DFT results

one Ir atom inserted into an a-C:H network containing 36% hydrogen, q = 0, ensemble mean over amorphous models, lowest-energy site in each | DFT-r2SCAN (remark: not checked against measurements; the glass is a bond-switching model; charge or spin leaves the guest in some cells) | solution energy relative to bulk Ir 1.97 eV | insertion energy relative to an isolated Ir atom -5.13 eV